Compound, Symmetry, Method, Remark, ΔE_f [eV atom⁻¹]
Al2HfTiZn4, "P-6m2, hexagonal", DFT (r2SCAN), -, -0.09
K2LiP, "R3m, rhombohedral", PET-MAD-S 1.6 (machine-learned potential), doubtful: it relaxed to a cell whose proportions differ from the given one's by over 8%, -0.44
AgLi2Sn, "Fm-3m, cubic", r2SCAN-L, -, -0.28
Au4SSe2TeTl4, "Imm2, orthorhombic", vdW-DF3-opt1, -, -0.17
O8PbSiSn2, "Cmmm, orthorhombic", WC, doubtful: it includes the strain energy of another functional's geometry, -1.60
K3Ta2BiO9, P-3m1, r2SCAN+D3(BJ)-ATM, -, -2.40
HfTaW2Si2, Fmm2, revTPSS, doubtful: it includes the strain energy of another functional's geometry, -0.44
Al2GaPtSr2, "P-6m2, hexagonal", rSCAN, doubtful: it includes the strain energy of another functional's geometry, -0.64
La4S3SeTe3, "C2, monoclinic", vdW-DF-cx, -, -1.86
AlGaInP3, "P6_3mc, hexagonal", hybrid DFT (HSE06), doubtful: it includes the strain energy of another functional's geometry, -0.49
Li2Rb2SSe, "P4mm, tetragonal", DFT (r2SCAN), -, -1.40
InN6ScZr4, "C2/m, monoclinic", PET-OMat-S (machine-learned potential), -, -1.46